Calculated properties

Q: What does PBEsol give for ordered In<sub>0.25</sub>Ga<sub>0.25</sub>Al<sub>0.5</sub>Sb<sub>0.5</sub>As<sub>0.5</sub> (#8) (remark: doubtful: the gap is so narrow that the bands may be inverted)?
A: The conduction-band effective mass is 0.04 m_e.

Task: estimate the HLE16 result for BaAg2SiTeS2Se (Cm).
Answer: conduction-band effective mass 0.29 m_e

Q: What does r2SCAN give for ordered GeS<sub>0.2</sub>Se<sub>0.6</sub>Te<sub>0.2</sub> (#160)?
A: The conduction-band effective mass is 0.25 m_e.

Task: estimate the BEEF-vdW result for Hf4TiS6Se4 (P3m1) (remark: doubtful: the gap is so narrow that the bands may be inverted).
Answer: conduction-band effective mass 1.18 m_e

Task: estimate the r2SCAN result for ordered CsLaZn<sub>0.5</sub>Cd<sub>0.5</sub>S<sub>3</sub> (#38).
Answer: conduction-band effective mass 0.40 m_e

Q: What does LDA give for ordered Ga<sub>0.5</sub>Al<sub>0.5</sub>As<sub>0.5</sub>Sb<sub>0.5</sub> (#156)?
A: The conduction-band effective mass is 0.13 m_e.

Task: estimate the r2SCAN result for LaHfNbO6 (P-31c) (remark: doubtful).
Answer: conduction-band effective mass 3.26 m_e

Q: What does r2SCAN give for Cd2Sn2S3Se (Cm)?
A: The conduction-band effective mass is 0.50 m_e.

Task: estimate the LDA result for Na2LiO3 (Cm).
Answer: conduction-band effective mass 0.67 m_e

Q: What does MGGAC give for In2Al3AsP4 (R3m)?
A: The conduction-band effective mass is 0.36 m_e.

Task: estimate the rev-vdW-DF2 result for Zr<sub>3</sub>PtS<sub>4</sub>Se<sub>2</sub>Te<sub>2</sub> (#1) (remark: doubtful: the gap is so narrow that the bands may be inverted).
Answer: conduction-band effective mass 0.47 m_e

Q: What does PBEsol give for Cs2KRbAu2P2 (Pm) (remark: doubtful)?
A: The conduction-band effective mass is 0.50 m_e.

Task: estimate the HSEsol+SOC result for PbLa<sub>2</sub>SnO<sub>6</sub> (lead lanthanum tin oxide) (#146).
Answer: conduction-band effective mass 1.59 m_e

Q: What does r2SCAN give for Mg<sub>2</sub>Cd<sub>4</sub>ZnSe<sub>7</sub> (magnesium cadmium zinc selenide) (#160)?
A: The conduction-band effective mass is 0.14 m_e.

Task: estimate the N12 result for AlPS<sub>2</sub>Se<sub>2</sub> (#1).
Answer: conduction-band effective mass 0.86 m_e

Q: What does GLLB-SC give for ScAsSe<sub>3</sub> (#11) (remark: doubtful)?
A: The conduction-band effective mass is 0.21 m_e.